First-principles data

r²SCAN on HSE06 geometries run on MgO (space group Fm-3m), B on Mg's site next to F on O's site, charge -1, spin 1/2, about Cs symmetry, nucleus: Mg with 5 O at 2.02 to 2.42 Å and 1 B at 2.25 Å, 2.25 Å from the atom with the most spin finished: quadrupole coupling eQVzz/h of ²⁵Mg = -11.5 MHz, net spin on the atom (in its Voronoi cell) = 0.084 electrons